compound; system; theory; remark; result
free-standing (110) film of 14 cation layers cut from zinc blende (F-43m) ZnO; indices based on a 4.5 × 4.5 × 4.5 Å unit cell, bare surfaces; r2SCAN+rVV10; not checked against measurements; "mean bond length of O bound to 3 cations (at the surface) 1.89 Å; mean Bader charge of O bound to 3 cations (at the surface) -1.21 e"
T-phase (P42/nmc) HfO2 (101) film with 6 layers of metal ions and vacuum on both sides; indexed in a 3.6 × 3.6 × 5.2 Å basis, double-sided H2O adsorption, 2 per side per 45 Å² cell; r2SCAN+rVV10; "not checked against measurements; sensitive to the arrangement of H"; "mean bond length of O bound to 3 cations (at the face with the higher vacuum level) 2.11 Å; mean Bader charge of O bound to 3 cations (at the face with the higher vacuum level) -1.32 e; mean bond length of O bound to 4 cations (at the face with the higher vacuum level) 2.18 Å; mean Bader charge of O bound to 4 cations (at the face with the higher vacuum level) -1.35 e; mean bond length of OH bound to 1 cation (at the face with the higher vacuum level) 2.04 Å; mean Bader charge of OH bound to 1 cation (at the face with the higher vacuum level) -0.65 e"
substrate-free ZrO2 film 8 cation layers thick, cut parallel to the (011) plane of the monoclinic P21/c crystal; 1 H2O adsorbed on each surface per 38 Å² cell; r2SCAN+rVV10; not checked against measurements; "mean bond length of O bound to 3 cations (at the surface) 2.12 Å; mean Bader charge of O bound to 3 cations (at the surface) -1.32 e; mean bond length of OH bound to 1 cation (at the surface) 1.96 Å; mean Bader charge of OH bound to 1 cation (at the surface) -0.67 e; mean bond length of OH bound to 2 cations (at the surface) 2.22 Å; mean Bader charge of OH bound to 2 cations (at the surface) -0.69 e"
substrate-free Hf0.5Zr0.5O2 film 5 cation layers thick, cut parallel to the (111) plane of the monoclinic P21/c crystal; alternating planes of hafnium and zirconium, uptake of 6 H2O per 49 Å² cell on each face; r2SCAN+rVV10; "not checked against measurements; some molecules are loosely bound and turn easily; sensitive to the arrangement of H"; "mean bond length of O bound to 3 cations (at the face with the lower vacuum level) 2.11 Å; mean Bader charge of O bound to 3 cations (at the face with the lower vacuum level) -1.31 e; mean bond length of O bound to 4 cations (at the face with the lower vacuum level) 2.18 Å; mean Bader charge of O bound to 4 cations (at the face with the lower vacuum level) -1.35 e; mean bond length of OH bound to 1 cation (at the face with the lower vacuum level) 2.19 Å; mean Bader charge of OH bound to 1 cation (at the face with the lower vacuum level) -0.70 e"
free-standing (01-11) film of 6 cation layers cut from hexagonal (P-3m1) La2O3; indices based on a 3.9 × 3.9 × 6.1 Å unit cell, bare surfaces; r2SCAN+rVV10; not checked against measurements; "mean bond length of O bound to 3 cations (at the surface) 2.34 Å; mean Bader charge of O bound to 3 cations (at the surface) -1.37 e; mean bond length of O bound to 4 cations (at the surface) 2.35 Å; mean Bader charge of O bound to 4 cations (at the surface) -1.34 e; mean bond length of O bound to 5 cations (at the surface) 2.70 Å; mean Bader charge of O bound to 5 cations (at the surface) -1.44 e"
self-standing CeO2(111) film of 5 cationic layers derived from the bulk Fm-3m fluorite structure; 7 H2O adsorbed on each surface per 51 Å² cell; r2SCAN+rVV10; not checked against measurements; "mean bond length of O bound to 3 cations (at the surface) 2.22 Å; mean Bader charge of O bound to 3 cations (at the surface) -1.11 e; mean bond length of O bound to 4 cations (at the surface) 2.36 Å; mean Bader charge of O bound to 4 cations (at the surface) -1.18 e; mean bond length of OH bound to 1 cation (at the surface) 2.37 Å; mean Bader charge of OH bound to 1 cation (at the surface) -0.67 e"
unsupported (0001) nanosheet of 7 cation layers taken from the wurtzite polymorph of AlN (P6_3mc); 2×2 lateral cell of 33 Å², positive face decorated with OH⁻ and negative face with H⁺, 3 per face per cell; r2SCAN+rVV10; not checked against measurements; "mean bond length of O bound to 3 cations (at the polarization's positive face) 1.90 Å; mean Bader charge of O bound to 3 cations (at the polarization's positive face) -1.69 e"
unsupported (0001) nanosheet of 4 cation layers taken from the wurtzite polymorph of GaN (P6_3mc); 2×2 lateral cell of 35 Å², positive face decorated with OH⁻ and negative face with H⁺, 3 per face per cell; r2SCAN+rVV10; not checked against measurements; "mean bond length of O bound to 3 cations (at the polarization's positive face) 1.99 Å; mean Bader charge of O bound to 3 cations (at the polarization's positive face) -1.30 e; mean bond length of O bound to 4 cations (at the polarization's positive face) 2.06 Å; mean Bader charge of O bound to 4 cations (at the polarization's positive face) -1.32 e"
isolated slab of 14 cation layers cleaved from bulk α-Ga2O3 (corundum, R-3c) along the (01-12) plane; indices based on a 5.0 × 5.0 × 13.4 Å unit cell, bare surfaces; r2SCAN+rVV10; not checked against measurements; "mean bond length of O bound to 3 cations (at the surface) 1.94 Å; mean Bader charge of O bound to 3 cations (at the surface) -1.26 e; mean bond length of O bound to 4 cations (at the surface) 2.02 Å; mean Bader charge of O bound to 4 cations (at the surface) -1.29 e"
a free-standing (100) film of 6 cation layers cut from rutile (P42/mnm) SnO2; 2×1 cell, with 1 × (O replaced by 2 F) on each face per 30 Å² cell; r2SCAN+rVV10; not checked against measurements; "mean bond length of O bound to 3 cations (at the surface) 2.07 Å; mean Bader charge of O bound to 3 cations (at the surface) -1.28 e"